Calculated properties

r2SCAN+rVV10 gives silver(I) tellurite (C2/m) (remark: has imaginary modes; without LO-TO splitting) a highest phonon wavenumber at q = 0 (without LO–TO splitting) of 730 cm⁻¹.